* Ta4N5 in I4/m, no. 87, V_N–F complex, most stable N vacancy site, F with 4 Ta and 12 N neighbors: r²SCAN (remark: rough, from a coarse k-mesh) defect relaxation volume 6.9 Å3